Computed values

Calculations on the neutral antimony vacancy in tetragonal Sr₄Bi₂Sb (I-42d, No. 122) (28 atoms per supercell) with PBEsol yield a D(E) averaged from about 0.4 eV below to about 0.4 eV above E_F of 0.422 states/eV per atom.